C2Si in P3m1, (11-20) surface, 5.9 Å film
functional: r2SCAN+rVV10
γ_surf: 1.82 J m-2

Li2NbO6Ta(11-20) surface in No. 148, 7.7 Å slab
functional: SevenNet-l3i5+D3(BJ) (machine-learned potential)
γ_surf: 1.35 J m-2

rutile SnO2 in P42/mnm, (101) surface, 10.8 Å film
functional: rigid-ion Morse (force field)
γ_surf: 2.02 J m-2

ordered Mg0.5Cd0.5S(11-20) surface in No. 156, 8.2 Å slab
functional: WC
remark: doubtful: it includes the strain energy of another functional's geometry
γ_surf: 0.47 J m-2

NiPtTe2(10-10) surface in No. 164, 7.2 Å slab
functional: MACE-MPA-0 (machine-learned potential)
γ_surf: 0.27 J m-2

Ga2Ge2O7(001) surface in No. 15, 13.9 Å slab
functional: SCAN
remark: doubtful: it includes the strain energy of another functional's geometry
γ_surf: 1.08 J m-2

ordered Sn0.5Ge0.5(100) surface in No. 12, 10.7 Å slab
functional: PBEsol
γ_surf: 0.56 J m-2

Al2As4In3Sb(11-20) surface in No. 160, 8.6 Å slab
functional: PBE+D3
remark: doubtful: it includes the strain energy of another functional's geometry
γ_surf: 0.60 J m-2

SSeSn(110) surface in No. 74, 10.6 Å slab
functional: PET-MAD-S 1.6 (machine-learned potential)
γ_surf: 0.36 J m-2

Pt2Mo-type Ni2V(110) surface, 10.2 Å slab
functional: SevenNet-l3i5 (machine-learned potential)
γ_surf: 1.78 J m-2

LaNi2P2(100) surface in No. 139, 4.0 Å slab
functional: SevenNet-l3i5 (machine-learned potential)
γ_surf: 0.98 J m-2

ordered Mo0.5W0.5Si2(010) surface in No. 65, 11.7 Å slab
functional: SCAN
remark: doubtful: it includes the strain energy of another functional's geometry
γ_surf: 2.66 J m-2

AuGeSc(10-10) surface in No. 186, 14.9 Å slab
functional: PBEsol
γ_surf: 1.65 J m-2

W2MoSi6 in C222, (001) surface, 13.2 Å film
functional: PBE
remark: doubtful: it includes the strain energy of another functional's geometry
γ_surf: 2.03 J m-2

β-strontium disilicide(110) surface in No. 141, 4.7 Å slab
functional: PET-OMat-S (machine-learned potential)
γ_surf: 0.62 J m-2

AlAs3GaIn(010) surface in No. 44, 8.3 Å slab
functional: PBE
γ_surf: 0.55 J m-2

LaNi2Ge2 in I4/mmm, (100) surface, 8.3 Å film
functional: LDA
γ_surf: 1.54 J m-2

ordered Hf0.5Zr0.5N(110) surface in No. 123, 11.4 Å slab
functional: PBE
γ_surf: 1.40 J m-2

ordered Mg0.5Zn0.5O(11-20) surface in No. 156, 9.8 Å slab
functional: PET-MAD-S 1.6 (machine-learned potential)
γ_surf: 1.35 J m-2

titanium monoaluminide (TiAl) in No. 47, (110) face, 4.7 Å slab
functional: AM05
remark: doubtful: it includes the strain energy of another functional's geometry
γ_surf: 1.67 J m-2

rutile GeO2 in P42/mnm, (001) surface, 8.7 Å film
functional: SevenNet-l3i5 (machine-learned potential)
γ_surf: 1.80 J m-2

manganese bismuthide (MnBi) in No. 194, (11-20) face, 8.4 Å slab
functional: PBEsol
γ_surf: 0.91 J m-2

CdSb2Sn(11-20) surface in No. 160, 9.4 Å slab
functional: PET-OMAD-S (machine-learned potential)
γ_surf: 0.38 J m-2

N3NbTiZr(010) surface in No. 44, 4.4 Å slab
functional: rev-vdW-DF2
remark: doubtful: it includes the strain energy of another functional's geometry
γ_surf: 1.59 J m-2

HgS2Ta(11-20) surface in No. 166, 9.9 Å slab
functional: PBEsol
γ_surf: 0.59 J m-2

ZnSnAsSb in R3m, (11-20) surface, 10.6 Å film
functional: r2SCAN
γ_surf: 0.54 J m-2

Sc2AlInN4 in Cm, (010) surface, 4.7 Å film
functional: r2SCAN+D3(BJ)-ATM
remark: doubtful: it includes the strain energy of another functional's geometry
γ_surf: 2.63 J m-2

GeNiPtSi(110) surface in No. 99, 7.1 Å slab
functional: PET-OMat-S (machine-learned potential)
γ_surf: 0.70 J m-2

strontium carbonate (SrCO3) in No. 62, (110) face, 8.4 Å slab
functional: PBEsol+D3(BJ)
γ_surf: 0.96 J m-2

AlGaPSb(11-20) surface in No. 160, 4.1 Å slab
functional: PBEsol
γ_surf: 0.48 J m-2

Li2NbBiO6 in R-3, (11-20) surface, 5.2 Å film
functional: PBEsol
γ_surf: 0.90 J m-2

ordered PdGe0.5Si0.5(100) surface in No. 31, 3.5 Å slab
functional: LDA
remark: doubtful: it includes the strain energy of another functional's geometry
γ_surf: 1.41 J m-2